PdPtMo in Imm2 | EAM (force field) | volume 15.5 Å³ per atom
GaMgYLa in P4mm | r2SCAN | formation energy -0.40 eV per atom
Cu2SnIn in P-3m1, 4:4 superlattice | HSE06 | computed band gap 0.00 eV
hcp Ni | SOGGA | density of states within about 0.4 eV of the Fermi level 1.637 states/eV per atom | spin polarisation near the Fermi level -71.06 % | largest spin moment on one atom 0.649 μB; vs observed: Ni (fcc, Fm-3m): ordered moment = 0.6 μB (for Ni, 0 K, neutron diffraction)
NbZrCN in Pmma | HSE03+SOC | computed band gap 0.00 eV
In4Bi in P-3m1 | r2SCAN (remark: doubtful: differences from other cells or methods may come from unequal k-meshes, smearings or other settings) | density of states within about 0.4 eV of the Fermi level 0.441 states/eV per atom
PtAg3 in Pm-3m | vdW-DF-cx | computed band gap 0.00 eV
Ag2Zn2FeHf in P-4m2, 2:2 superlattice | SevenNet-0 (machine-learned potential) | formation energy 0.09 eV per atom